Computed values

* cubic La3Ni6Si2 (110) surface in Im-3m: r2SCAN meta-GGA (remark: on the LaNiSi side of (110), with the saddle 0.23 eV below the gas) r²SCAN barrier height E_b for dissociative chemisorption of gaseous NH3 0.00 eV
* tetragonal LiSr2Ge2 (201) surface in P4/mbm: r2SCAN meta-GGA (remark: on (201), with the saddle 0.20 eV below the gas) r²SCAN barrier height E_b for dissociative chemisorption of gaseous NH3 0.00 eV
* orthorhombic ErCoGa (101) surface in Pnma: r2SCAN meta-GGA (remark: on (101), with the saddle 0.33 eV below the gas) r²SCAN barrier height E_b for dissociative chemisorption of gaseous NH3 0.00 eV
* orthorhombic Sc5In (010) surface in Cmmm: r2SCAN meta-GGA (remark: on the Sc side of (010), with the saddle 0.27 eV below the gas) r²SCAN barrier height E_b for dissociative chemisorption of gaseous NH3 0.00 eV
* cubic Ca3GaO (100) surface in Pm-3m: r2SCAN meta-GGA (remark: on the Ca2O side of (100), with the saddle 0.01 eV below the gas) r²SCAN barrier height E_b for dissociative chemisorption of gaseous NH3 0.00 eV
* monoclinic Zr2NiGa3 (20-1) surface in Cm: r2SCAN meta-GGA (remark: on the first side of (20−1), with the saddle 0.37 eV below the gas) r²SCAN barrier height E_b for dissociative chemisorption of gaseous NH3 0.00 eV
* orthorhombic Nb3GeC (130) surface in Cmcm: r2SCAN meta-GGA (remark: on (130), with the saddle 0.09 eV below the gas) r²SCAN barrier height E_b for dissociative chemisorption of gaseous NH3 0.00 eV
* orthorhombic BaSrBi3 (101) surface in Pnna: r2SCAN meta-GGA (remark: on (101), N next to Ba and Sr, H to Bi and Sr) r²SCAN barrier height E_b for dissociative chemisorption of gaseous NH3 0.52 eV, r2SCAN E_act for NH3_ads dissociation 1.34 eV, energy of the NH3 dissociation transition state with the r2SCAN functional 0.517 eV
* cubic Ni2TiGe (110) surface in Fm-3m: r2SCAN meta-GGA (remark: on (110), with the saddle 0.52 eV below the gas) r²SCAN barrier height E_b for dissociative chemisorption of gaseous NH3 0.00 eV
* cubic ZrZn (110) surface in Pm-3m: r2SCAN meta-GGA (remark: on (110), with the saddle 0.38 eV below the gas) r²SCAN barrier height E_b for dissociative chemisorption of gaseous NH3 0.00 eV
* FeB-type LaCu (101) surface: r2SCAN meta-GGA (remark: on (101), with the saddle 0.09 eV below the gas) r²SCAN barrier height E_b for dissociative chemisorption of gaseous NH3 0.00 eV